[LDA] Fe7CuC2 [P4/mmm], -0.5% biaxial strain in the (001) plane: lattice parameter a = 5.167 Å, unit-cell edge length c = 3.699 Å, density = 8.047 g/cm3, average nearest-neighbor distance = 1.979 Å, shortest center-to-vertex distance in the Fe coordination polyhedron = 1.817 Å, longest Fe–X distance (X = first-shell neighbor) = 2.600 Å
[PBE+D4] ordered In0.5Ga0.25Al0.25As [Pmm2], -2.4% biaxial strain in the (100) plane: calculated band gap = 0.29 eV
[r²SCAN] Ir2ThSi2 [P4/nmm], +3% biaxial strain in the (001) plane, other dimensions held: average nearest-neighbor distance = 2.621 Å, shortest center-to-vertex distance in the Si coordination polyhedron = 2.454 Å, longest Si–X distance (X = first-shell neighbor) = 2.507 Å
[GFN1-xTB (tight binding)] ZrSi4C5 [P3m1]: average electron effective mass = 3.80 m_0